Calculated properties

crystal, space group, functional, mean Rb Bader volume [Å^3], mean P Bader volume [Å^3]
hexagonal rubidium phosphide, #194, r2SCAN+rVV10, 33.6, 56.9